Simulation summary

Crystal  System  Theory  Remark  Result
N dangling-bond site backed by two Si with F added, close to the Si3N4/polar-GaN interfaces  1.8 Å into the amorphous Si3N4 from interface 2, the N face, (000-1), of GaN against Si3N4  HSE06  one site in one model; a metastable level; the glass itself may hold the carrier; a lower structure may be missing; the passivant doesn't stay bonded at the defect; the defect moves or rebonds away from this site; a nearby site is lower; a lower state of another sort isn't counted; this method missed its lab check  E(0/-1) − EV, with EV of GaN 0.44 eV
Ga-site vacancy with H added, near the interface of Al2O3 on GaN(0001)  0.8 Å from the Al2O3/Ga-face GaN(0001) interface (interface 1), on the GaN side  HSE06  one site in one model; a metastable level; a broken-symmetry spin state; this method missed its lab check  E(0/-1) − EV, with EV of GaN 1.09 eV
oxygen vacancy near the HfO2/GaN(0001) interface  1.9 Å into the amorphous HfO2 from interface 2, the N face, (000-1), of GaN against HfO2, at a site bonded to 2 Hf  r2SCAN  one site in one model; a metastable level in HSE06; a nearby site is lower; a lower state of another sort isn't counted; includes a wider rearrangement of the stack; not converged with the cell's size; a lower structure may be missing; the same calculation in HSE06 missed its lab check  E(+2/+1) − EV, with EV of GaN 2.28 eV
an N vacancy with added 2 F near the interface of SiO2 on the polar faces of GaN  1.3 Å into the GaN from interface 1, the Ga face, (0001), of GaN against SiO2  HISS  one site in one model; a metastable level in HSE06; the same calculation in HSE06 missed its lab check  E(+1/0) − EV, with EV of GaN 3.55 eV; E(0/-1) − EV, with EV of GaN 2.91 eV
Ga vacancy point defect near the junction of GaN(0001) and Al0.5Ga0.5N lattice-coherent with it in the plane  1.6 Å into the GaN from interface 2, the N face, (000-1), of GaN against Al0.5Ga0.5N, at a site bonded to 4 N  HSE06  one site in one model; the defect moves or rebonds away from this site; not converged with the cell's size; this method missed its lab check  E(+4/+3) − EV, with EV of GaN 0.04 eV; EC − Et (+4/+3, GaN) 3.17 eV; E(+4/+3) − EV, with EV of Al0.5Ga0.5N 0.35 eV; EC − Et (+4/+3, Al0.5Ga0.5N) 3.80 eV; E(+3/0) − EV, with EV of GaN 0.84 eV; EC − Et (+3/0, GaN) 2.37 eV
Ga vacancy point defect near the junction of GaN(0001) and Al0.25Ga0.75N lattice-coherent with it in the plane  1.0 Å into the GaN from interface 1, the Ga face, (0001), of GaN against Al0.25Ga0.75N, at a site bonded to 4 N  TASK  one site in one model; a metastable level in HSE06; a broken-symmetry spin state; the same calculation in HSE06 missed its lab check  E(+1/0) − EV, with EV of GaN 0.04 eV
a Ga vacancy near the interface of Al2SiO5 on GaN(0001)  4.1 Å into the GaN from interface 2, the N face, (000-1), of GaN against Al2SiO5, at a site bonded to 4 N  TASK  one site in one model; the defect moves or rebonds away from this site; not converged with the cell's size; the same calculation in HSE06 missed its lab check  E(+3/+2) − EV, with EV of GaN 0.30 eV; E(+2/0) − EV, with EV of GaN 0.29 eV